Computed values

| Crystal | System | Theory | Charge of the central Ga in Knizia's intrinsic atomic orbital scheme [e] | IAO charge q(Sb) of the leaving atom [e] |
|---|---|---|---|---|
| transition state 2 of the Ga(OH)$_2$(H$_2$O)-SbH$_2$ + OH⁻ reaction in aqueous solution (Ga–Sb scission, cluster model of GaSb) | 3 further explicit waters, etchant at 1 mol/L, hydrolysis; at this point: H transfer | ωB97M-V/SMD//B3LYP-D4 | 1.35 | -0.17 |